Simulation summary

rev-vdW-DF2 gives W2SnS6 (space group P3m1) (-3% biaxial strain in the (0001) plane) a near-Fermi-level density of states (DOS, window half-width ≈ 0.2 eV) of 0.177 states/eV per atom, a strain energy of 25.55 meV atom⁻¹ and a direction-averaged in-plane stress σ_ip (positive for tension) of -6.994 GPa. HSE06 hybrid DFT gives tetragonal Zr2Ir3CuSi4 (space group P-4m2, #115) (biaxial ε_∥ = +3%, (001) plane) a near-Fermi-level density of states (DOS, window half-width ≈ 0.2 eV) of 0.387 states/eV per atom and a direction-averaged in-plane stress σ_ip (positive for tension) of 4.698 GPa. DFT-LDA predicts that cubic HfPdCuIn (space group F-43m, #216) has a near-Fermi-level density of states (DOS, window half-width ≈ 0.2 eV) of 0.370 states/eV per atom and an avg. Fermi velocity v_F of 5.143 10⁵ m/s. r2SCAN meta-GGA predicts that monoclinic HfWSe4 (space group P2/m, #10) (biaxial ε_∥ = +2.25%, (001) plane) has a near-Fermi-level density of states (DOS, window half-width ≈ 0.2 eV) of 0.587 states/eV per atom. r2SCAN meta-GGA predicts that orthorhombic IrCo2Cu2Al (space group Imm2, #44) (at 6 gigapascals) has a near-Fermi-level density of states (DOS, window half-width ≈ 0.2 eV) of 0.723 states/eV per atom, a spin polarisation near the Fermi level of -47.09 % and a largest local spin magnetic moment μ_spin of 1.766 μ_B. r2SCAN meta-GGA predicts that hexagonal Fe6InGaB (space group P-6, #174) (ferromagnetic) has a near-Fermi-level density of states (DOS, window half-width ≈ 0.2 eV) of 0.573 states/eV per atom, a spin polarisation near the Fermi level of -69.92 % and a largest local spin magnetic moment μ_spin of 2.771 μ_B. DFT-LDA gives orthorhombic GeSi6C (space group Amm2, #38) a near-Fermi-level density of states (DOS, window half-width ≈ 0.2 eV) of 0.125 states/eV per atom. r2SCAN+rVV10 predicts that trigonal Ti3AsO2 (space group P-3m1, #164) has a near-Fermi-level density of states (DOS, window half-width ≈ 0.2 eV) of 0.779 states/eV per atom. HSE06 hybrid DFT predicts that tetragonal Ni5GaP (space group P4/mmm, #123) (under biaxial strain of +2% in the (100) plane, other dimensions fixed) has a near-Fermi-level density of states (DOS, window half-width ≈ 0.2 eV) of 0.102 states/eV per atom, a strain energy of 11.95 meV atom⁻¹ and a direction-averaged in-plane stress σ_ip (positive for tension) of 8.076 GPa. HSE06 hybrid DFT predicts that orthorhombic FeTi2Si2 (space group Immm, #71) (shear strain of +4.5% between the [001] and [010] directions) has a near-Fermi-level density of states (DOS, window half-width ≈ 0.2 eV) of 0.478 states/eV per atom, a strain energy of 10.62 meV atom⁻¹ and a shear stress σ_s of 5.654 GPa. r2SCAN+D4+SOC gives HgCu5 (space group P4/mmm) a near-Fermi-level density of states (DOS, window half-width ≈ 0.2 eV) of 0.284 states/eV per atom and an energy per atom referenced to the P-62m structure of 1.70 meV atom⁻¹. r2SCAN meta-GGA predicts that orthorhombic Cd5Cu (space group Cmmm, #65) (at 8 gigapascals) has a near-Fermi-level density of states (DOS, window half-width ≈ 0.2 eV) of 0.312 states/eV per atom.